First-principles data

crystal; space group; functional; Se-site bond length averaged over the 6 nearest neighbours [Å]
K2AcSbSe4; P2/m; r²SCAN; 3.191
monoclinic Pb2Sn3HgSe6; Cm, monoclinic; r²SCAN; 3.084